At the ωB97M-V//r2SCAN+rVV10 level, acetone adsorbed on bare monoclinic HfO2(-111) (molecularly adsorbed at 0.76 per nm²) (remark: a bond of the surface opens) shows an E_ads (negative for stable adsorption) of -1.71 eV.
At the RPA@PBEsol//r2SCAN+rVV10 level, Mo(CO)6 adsorbed on TiN(111) terminated by a NH monolayer that continues the N sublattice (molecularly adsorbed at 1.08 per nm²) (remark: not checked against measurements; an idealized termination) shows an E_ads (negative for stable adsorption) of -0.26 eV.
At the r2SCAN+rVV10//rev-vdW-DF2 level, H2O on F-precovered Mo(110) (10.7 F/nm²) (in-plane cell area 1.12 nm²) (remark: the same calculation in rev-vdW-DF2 missed its lab check on clean surfaces; the layer has a lower arrangement that the search missed) shows an adsorption energy (negative values indicate binding) of -1.10 eV and a change in adsorbate binding energy from the clean surface (positive = weakened, negative = strengthened) of -0.31 eV.
At the RPBE//rev-vdW-DF2 level, cyclo[CH(CH(CH3)2)CH2CH2CH(CH3)CH2CH2] adsorbed on Ru(10-15) (remark: the same calculation in rev-vdW-DF2 missed its lab check) shows an adsorption energy (negative values indicate binding) of 0.48 eV and a formation energy with CH4(g) and H2(g) as reference states of 8.53 eV.
According to RPBE-D3//r2SCAN+rVV10, SiH3 on amorphous SiO2 with 4.1 OH/nm² (molecularly adsorbed at 0.69 per nm²) (remark: the same calculation in r2SCAN+rVV10 missed its lab check; one small patch, and a learned potential made the glass; the surface is metastable, as it has a lower form) has an E_ads (negative for stable adsorption) of -0.36 eV.
At the r2SCAN+rVV10 level, vinyltrimethylsilane adsorbed on hydroxylated α-Al2O3(0001), with 15.3 bridging OH per nm² (molecularly adsorbed at 0.73 per nm²) (remark: not checked against measurements) shows an E_ads (negative for stable adsorption) of -0.58 eV.
According to r2SCAN+rVV10, RuCp2 adsorbed on Si(110), with one H on each top Si atom (coverage 0.80 per nm², intact) (remark: not checked against measurements) has an E_ads (negative for stable adsorption) of -0.40 eV.
At the HSE06-D3//r2SCAN+rVV10 level, MoO2Cl2 adsorbed on hydroxylated bixbyite Y2O3(111), with 3.1 bridging OH per nm² (coverage 0.52 per nm², intact) (remark: not checked against measurements; at best metastable, as a reacted form is lower in r2SCAN+rVV10) shows an E_ads (negative for stable adsorption) of -3.11 eV.